Simulation summary

With r2SCAN-L, we obtain for a Ge-on-Si substitution in Y2PtSi3 in P6/mmm (substitution level 1/12) a density of states within about 0.4 eV of the Fermi level of 0.324 states/eV per atom.

Calculations on PdHgRh2O6 in Cmmm with DFT (PBEsol) yield a density of states within about 0.4 eV of the Fermi level of 0.635 states/eV per atom.

With v2-sregTM, we obtain for a neutral La vacancy in BaLaTe2 in P4/mmm (32-atom cell) (remark: doubtful) a density of states within about 0.4 eV of the Fermi level of 0.368 states/eV per atom.

With HSE06 hybrid DFT, we obtain for a Ga-on-Sn substitution in TaSn2 in I4/mcm (substitution level 1/16) a density of states within about 0.4 eV of the Fermi level of 0.394 states/eV per atom.

With OFR2, we obtain for a neutral Sr-on-Sb antisite in SrAu4Sb in F-43m (24-atom cell) a density of states within about 0.4 eV of the Fermi level of 0.251 states/eV per atom.

Calculations on BaInP in P4/nmm with r2SCAN meta-GGA yield a density of states within about 0.4 eV of the Fermi level of 0.240 states/eV per atom.

Calculations on a Mn-on-Ru substitution in V3Mo2Ru in P4/mmm (substitution level 1/4) with HISS yield a density of states within about 0.4 eV of the Fermi level of 0.416 states/eV per atom.

With HSE06 hybrid DFT, we obtain for Ca3Mg8La in R3m a density of states within about 0.4 eV of the Fermi level of 0.598 states/eV per atom.

Calculations on an As-on-Ge substitution in BaRh2Ge2 in I4/mmm (25% As substitution) with rev-vdW-DF2 yield a density of states within about 0.4 eV of the Fermi level of 0.450 states/eV per atom.

With rev-vdW-DF2, we obtain for ordered Sn0.25Ge0.75 in P3m1 a density of states within about 0.4 eV of the Fermi level of 0.190 states/eV per atom.

With r2SCAN meta-GGA, we obtain for Pd2Se3(0001) surface in R-3c (10.9 Å thick film) a density of states within about 0.4 eV of the Fermi level of 0.475 states/eV per atom.

Calculations on Ti3Nb13 in Amm2 with r2SCAN meta-GGA yield a density of states within about 0.4 eV of the Fermi level of 1.444 states/eV per atom.

With MS-PBEl, we obtain for neutral Sc on the Hf site (next to 12 Al, 3 Hf and 1 Sc) in ScHf3Al8 in P3m1 (supercell size: 36 atoms) a density of states within about 0.4 eV of the Fermi level of 0.422 states/eV per atom.

Calculations on Sc3Pd2Zn7 in C2/m with DFT (PBEsol) yield a density of states within about 0.4 eV of the Fermi level of 0.759 states/eV per atom.

With optB88-vdW, we obtain for a Zn-on-In substitution (4-fold site) in CaIn5O8 in F-43m (substitution level 1/20) (remark: doubtful: the k-mesh, or the interpolation on it, may be too coarse) a density of states within about 0.4 eV of the Fermi level of 0.082 states/eV per atom.

Calculations on a Si-on-O substitution (next to 2 Mg and 2 Mo) in majindeite (Mg2Mo3O8) (substitution level 1/16) with r2SCAN-L (remark: doubtful: the cells may differ in a second way, such as a distortion that only some of them made, so their differences needn't come from the stated change) yield a density of states within about 0.4 eV of the Fermi level of 0.211 states/eV per atom.